Simulation summary

crystal & space group & case & functional & calculated band gap E$_{g}$ [eV] \\
\hline
tetragonal WNbTa$_{4}$ & P4/mmm & (101) surface plane, 9.3 Å thick & TM & 0.0 \\
tetragonal Al$_{5}$Ni$_{2}$Ta & I4/mmm & (100) surface plane, 7.9 Å thick & HSE06 & 0.0 \\